DFT results

[r²SCAN+rVV10] W on Mo's site beside O on S's site in free-standing monolayer 2H-MoS2 (remark: a lower bound, as the guest's own compounds aren't counted; not checked against measurements): Mo-rich neutral formation energy relative to bcc W for W and gas-phase O₂ for O = -2.59 eV, S-rich neutral formation energy relative to bcc W for W and gas-phase O₂ for O = -3.98 eV